Mo (molybdenum) [Im-3m, no. 229], randomly distributed substitutional V on Mo sites, c = 25.0/100 per lattice site by PBEsol -> closest V···V contact 2.59 Å, shortest V–Mo distance 2.59 Å, closest Mo···Mo contact 2.61 Å